Q: What does PET-OMAD-S (machine-learned potential) give for Na substituting for Zr in rock-salt ZrC [Fm-3m] (1 in 16)?
A: The energy of substitution is 7.02 eV.

Q: What does r²SCAN give for a neutral vacant gold site (site 2 of 2) in ordered Zr1.5Ti1.5Au [Pmm2, #25] (32-atom supercell)?
A: The density of states within about 0.4 eV of the Fermi energy is 1.060 states/eV per atom.

Q: What does optB88-vdW give for a 2D form of MoReS3Se [Cm, #8] (1L)?
A: The density of states within about 0.2 eV of the Fermi energy is 0.564 states/eV per atom.

Task: estimate the HISS result for aluminum substituting for boron in W2FeB2 [P4/mbm, #127] (on 1 of 12 sublattice sites).
Answer: density of states within about 0.4 eV of the Fermi energy 0.298 states/eV per atom, spin polarisation of the electronic states near the Fermi level 19.86 %, total spin moment per cell 16.72 μ_B and maximum local spin moment 2.811 μ_B

Q: What does PBEsol give for Hf2MnIr [P4/mmm]?
A: The density of states within about 0.4 eV of the Fermi energy is 0.454 states/eV per atom.

Q: What does r²SCAN give for palladium substituting for nickel in FePtNi2 [P4/mmm, #123] (on 1 of 16 sublattice sites)?
A: The density of states within about 0.4 eV of the Fermi energy is 0.631 states/eV per atom, the spin polarisation of the electronic states near the Fermi level is -59.58 %, the total spin moment per cell is 41.45 μ_B and the maximum local spin moment is 3.318 μ_B.

Q: What does PBEsol give for MoMnIrSi [F-43m, #216]?
A: The bulk modulus B is 268 GPa.

Task: estimate the PBEsol result for Mg3WO6 [R-3, #148].
Answer: elastic stiffness coefficient c13 95.81 GPa, elastic stiffness coefficient c33 200.9 GPa, elastic stiffness coefficient c44 75.73 GPa and ν_VRH 0.290

Q: What does LDA give for a neutral Pb vacancy (site 1 of 4) in Pb7SnS8 [P4/mmm] (32-atom cell, from the pure elements) (remark: doubtful: a reported test of magnetic order or of stability may not show what is said of it)?
A: The formation energy is 2.49 eV.

Q: What does MACE-MPA-0 (machine-learned potential) give for MgRuNiGa [F-43m, #216]?
A: The lowest optical phonon frequency at Γ (imaginary shown as negative) is 164.1 cm-1.

Q: What does PET-OMat-S (machine-learned potential) give for cadmium substituting for indium (site 4 of 4) in In4Ga2N3As3 [P3m1, #156] (on 1 of 16 sublattice sites)?
A: The energy of substitution is 0.23 eV.

Q: What does PBEsol+DMFT give for the (0001) face of Co [P6/mmm, #191] (10.4 Å slab)?
A: The long-time d-shell moment in the paramagnet (maximum over sites) is 1.511 μ_B, the largest instantaneous d-electron local moment is 1.851 μ_B and the m*/m_band is 2.697.

Task: estimate the PBEsol result for a neutral vacant phosphorus site in La3NPBi [P21/m, #11] (24-atom cell, μi = μi(pure element)).
Answer: formation energy 3.58 eV

Task: estimate the PBE0 result for niobium substituting for hafnium in Ba3Hf2ZrO9 [P-3m1, #164] (on 1 of 6 sublattice sites).
Answer: total spin moment per cell 1 μ_B

Q: What does PET-OMat-S (machine-learned potential) give for sodium substituting for hafnium in CdI2-type HfTe2 (on 1 of 9 sublattice sites) (remark: doubtful: it includes the strain energy of another functional's geometry)?
A: The energy of substitution is 2.24 eV.

Q: What does PBEsol give for Cs3Ag3P2 [R-3m, #166]?
A: The bulk modulus B is 24 GPa.

Task: estimate the r²SCAN result for neutral antisite zinc on the aluminum sublattice (site 3 of 3) in Ba2Ag3ZnAl4 [P-4m2, #115] (30-atom supercell).
Answer: density of states within about 0.4 eV of the Fermi energy 0.501 states/eV per atom

Task: estimate the r²SCAN result for the (101) surface of Ti3MoRu2 [P4/mmm] (11.6 Å film).
Answer: surface formation energy 2.82 J/m²

Task: estimate the r²SCAN+D3(BJ) result for sulfur substituting for arsenic (site 1 of 2) in InAl7P6As2 [Cm, #8] (on 1 of 4 sublattice sites) (remark: doubtful).
Answer: total spin moment per cell 0.332 μ_B and maximum local spin moment 0.013 μ_B

Q: What does HSE06 give for a (100)-oriented film of YTi2Ir2 (roughly 8 angstroms thick, using the ordered phase's crystallographic axes, outermost iridium atoms replaced by rhodium)?
A: The calculated energy gap is 0.00 eV.

Task: estimate the PBEsol result for CaLa2RhS5O [P1].
Answer: mean atomic volume 20.2 Å3/atom

Task: estimate the optB86b-vdW result for TaNbRu [Fmm2, #42] (remark: doubtful: the average over energy may be far from the value at the Fermi level itself, and can even change the other way).
Answer: density of states within about 0.4 eV of the Fermi energy 0.877 states/eV per atom

Q: What does OFR2 give for a neutral vacant scandium site (site 4 of 4) in Sc4InAl2N7 [Cm, #8] (42-atom supercell)?
A: The calculated maximum gap around the Fermi energy is 1.336 eV and the calculated highest occupied to lowest unoccupied eigenvalue gap is 0.000 eV.

Task: estimate the PBEsol result for Ag5Pd3 [C2/m, #12].
Answer: mean atomic volume 15.8 Å3/atom